Calculations on a nanosheet of WSe2 (tungsten diselenide) with vdW-DF2 yield an electron affinity of 4.23 eV. Calculations on a nanosheet of ScSb3Se2Te4 (+1.2% uniaxial strain in its plane, at right angles to a shortest lattice vector) with DFT (PBEsol) (remark: doubtful) yield an electron affinity of 4.19 eV. With DFT-LDA, we obtain for a nanosheet of InGaS2 (remark: doubtful) an electron affinity of 4.40 eV. With PBEsol+D3(BJ), we obtain for a sheet of Ag2Ga2SeSTe2 (on the lattice of In2Ga2SeSTe2) an electron affinity of 3.66 eV. Calculations on a nanosheet of AlOCl (aluminum oxychloride) (on the lattice of FeOCl) with r2SCAN meta-GGA yield an electron affinity of 2.39 eV. With r2SCAN meta-GGA, we obtain for a nanosheet of MoSSe (+3% biaxial strain in its plane) an electron affinity of 4.65 eV. With DFT (PBEsol), we obtain for a nanosheet of ZrSe2 (zirconium diselenide) (-1.2% uniaxial strain along a shortest lattice vector) an electron affinity of 5.23 eV. With r2SCAN meta-GGA, we obtain for a nanosheet of WMoSe4 (+1% biaxial strain in its plane) an electron affinity of 4.04 eV. Calculations on a sheet of InGaSeTe (+2.4% biaxial strain in its plane) with DFT (PBEsol) (remark: doubtful) yield an electron affinity of 4.64 eV. With TPSS, we obtain for a nanosheet of MoSe2 (molybdenum diselenide) an electron affinity of 3.85 eV. Calculations on a nanosheet of MoS2 (molybdenum disulfide) with DFT (PBEsol) yield an electron affinity of 4.13 eV. Calculations on a sheet of PbSe (-2% biaxial strain in its plane) with HSE06 hybrid DFT yield an electron affinity of 2.81 eV. Calculations on a nanosheet of NbMo2ReS8 (+3% biaxial strain in its plane) with RPBE yield an electron affinity of 4.69 eV. With HSE06 hybrid DFT, we obtain for a nanosheet of WS2 (tungsten disulfide) (+3% biaxial strain in its plane) an electron affinity of 4.15 eV. With DFT-LDA, we obtain for a nanosheet of ScBiSb2Se2Te4 (+3% uniaxial strain along a shortest lattice vector) (remark: doubtful) an electron affinity of 5.06 eV. Calculations on a nanosheet of CrI3 (chromium triiodide) with DFT (PBEsol) yield an electron affinity of 4.41 eV.